Calculated properties

[GGA-PBEsol] orthorhombic In3Al2P3As2(100) surface (Imm2, no. 44), 8.2 Å slab: computed electronic band gap = 1.01 eV
[GGA-PBEsol] tetragonal Ir5InGa4(110) surface (P4/mmm, no. 123), 8.5 Å slab: computed electronic band gap = 0.00 eV